Task: estimate the GGA-PBE result for a (110)-oriented surface of Heusler Ni₂MnIn (d_slab = 8.6 Å).
Answer: WF 4.45 eV

Task: estimate the GGA-PBEsol result for a (001)-oriented surface of Ni₃Sn₂Sb₂ (No. 12) (d_slab = 5.1 Å).
Answer: WF 4.34 eV

Task: estimate the GGA-PBEsol result for the (111) surface of purple plague (Al2Au) (Fm-3m) (10.4 Å film).
Answer: WF 4.27 eV

Task: estimate the GGA-PBE result for a bismuth-on-hafnium substitution (Bi_Hf) in a sheet of HfSSe (x_Bi = 25%) (remark: doubtful).
Answer: WF 5.85 eV

Q: What does GGA-PBE give for the (10-10) surface of LiMg2 (P-3m1) (5.5 Å film)?
A: The WF is 2.99 eV.

Q: What does GGA-PBE give for the (010) surface of WMo (Cmmm) (4.5 Å film)?
A: The WF is 4.45 eV.

Q: What does GGA-PBEsol give for a (001)-oriented surface of Li (No. 225) (d_slab = 10.8 Å)?
A: The WF is 3.16 eV.
When Li (Im-3m) is measured, the work function is 2.93 eV (polycrystal, field emission).

Q: What does r²SCAN give for the (100) surface of orthorhombic NiGe (Pnma) (10.6 Å film)?
A: The WF is 4.72 eV.

Q: What does revPBE+D3(BJ) give for a 2D sheet of α-AgF₂ (number of layers: 1)?
A: The WF is 7.08 eV.

Q: What does GGA-PBEsol give for a (0001)-oriented surface of η-TiNi₃ (No. 194) (d_slab = 14.4 Å)?
A: The WF is 5.13 eV.

Q: What does LDA give for a (001)-oriented surface of Ta₂NbC₃ (No. 71) (d_slab = 9.5 Å)?
A: The WF is 4.37 eV.

Task: estimate the GGA-PBE result for a (110)-oriented surface of VNiSi (No. 216) (d_slab = 3.8 Å).
Answer: WF 4.13 eV

Q: What does GGA-PBE give for the (101) surface of SrFe2As2 (I4/mmm) (11.1 Å film) (remark: doubtful)?
A: The WF is 4.32 eV.

Task: estimate the GGA-PBE result for a (110)-oriented surface of LiCoO₂ (No. 123) (d_slab = 4.2 Å).
Answer: WF 4.82 eV
Experiment gives LiCoO2 (R-3m) a work function of 4.36 eV (p-type).

Q: What does GGA-PBEsol give for a 2D sheet of ZrSnSe₃S?
A: The WF is 6.00 eV.

Task: estimate the GGA-PBE result for a (110)-oriented surface of Heusler Co₂FeSi (d_slab = 4.0 Å).
Answer: WF 4.72 eV